WSe2/MoSe2 vdW heterojunction | HSE06 with r²SCAN's spin-orbit shift | theoretical bandgap of the bottom layer: 1.79 eV | theoretical bandgap of the top layer: 1.72 eV
ScPt3(110)/KTbS2(10-14) | r²SCAN+rVV10 | minimum atom–atom distance between film and substrate: 2.37 Å | interface dipole barrier: 1.40 eV
Nb3Si2(100)/LaCuO2(11-20) contact | r²SCAN+rVV10 with HSE06 band edges (remark: this method failed a lab check: a barrier's change between two metals on one substrate) | ΦBn: 0.844 eV | ΦBp: 2.97 eV
YN(100) grown on PrSF(001) | r²SCAN+rVV10 with HSE06 band edges (remark: 4f levels left out) | valence-band offset (film minus the substrate): 1.52 eV | conduction-band offset (film minus the substrate): 0.511 eV
RbI(100)/hexagonal MoTe2(0001), coincidence cell 2 | r²SCAN+rVV10 | interfacial work of separation: 0.211 J/m^2 | minimum atom–atom distance between film and substrate: 3.85 Å | interface dipole barrier: -0.170 eV
Cu2HgGeS4(001)/Co3O4(100) | r²SCAN+rVV10 | interfacial work of separation: 1.80 J/m^2 | minimum atom–atom distance between film and substrate: 1.91 Å | interface dipole barrier: -0.516 eV
Pm-3m NdHg(110) on F-43m AlSb(110) | r²SCAN+rVV10 (remark: this method failed a lab check: work of separation) | interfacial work of separation: 1.46 J/m^2
BeTe(110) grown on LaGaO3(100) | r²SCAN+rVV10 with HSE06 band edges | valence-band offset (film minus the substrate): 4.18 eV | conduction-band offset (film minus the substrate): 1.06 eV
ZrSe2/MoTe2 vdW heterojunction | r²SCAN+rVV10 | adhesion energy: 15.9 meV/Å² | interlayer separation: 3.61 Å | interfacial dipole step ΔV: 0.202 eV
GaGeTe/SnS2 vdW heterojunction | r²SCAN+rVV10 with HSE06 band edges (remark: unreliable, as it has next to no gap) | conduction-band offset (top layer minus the bottom layer): 1.17 eV
In0.1875Ga0.8125As/AlP0.625Sb0.375 heterostructure, (110) orientation, at the in-plane lattice constant of AlP0.625Sb0.375 | HSE06 + spin-orbit coupling | conduction-band offset (second layer minus the first layer): 0.254 eV | valence-band offset (first layer minus the second layer): 0.177 eV | theoretical bandgap of the first layer: 0.988 eV | theoretical bandgap of the second layer: 1.42 eV
La2SiO5(010)/GeS(100) | r²SCAN+rVV10 | interfacial work of separation: 0.591 J/m^2 | minimum atom–atom distance between film and substrate: 1.93 Å | interface dipole barrier: -0.661 eV
InAs0.625P0.375/InAs0.9375P0.0625 on InAs0.25P0.75(001) | HSE06 + spin-orbit coupling | conduction-band offset (second layer minus the first layer): -0.141 eV | valence-band offset (first layer minus the second layer): -0.166 eV | theoretical bandgap of the first layer: 0.688 eV | theoretical bandgap of the second layer: 0.381 eV
Sr4P2O(101) grown on ZnGeO3(0001) | r²SCAN+rVV10 with HSE06 band edges | valence-band offset (film minus the substrate): 2.74 eV | conduction-band offset (film minus the substrate): 0.182 eV
Al0.1875Ga0.8125As0.625P0.375/In0.5625Al0.4375P heterostructure, (001) orientation, at the in-plane lattice constant of GaAs | HSE06 + spin-orbit coupling | conduction-band offset (second layer minus the first layer): -0.0890 eV | valence-band offset (first layer minus the second layer): 0.472 eV | theoretical bandgap of the first layer: 1.82 eV | theoretical bandgap of the second layer: 2.20 eV
Ni2Si(001)/LiOH(001) | r²SCAN+rVV10 | minimum atom–atom distance between film and substrate: 2.10 Å | interface dipole barrier: 2.81 eV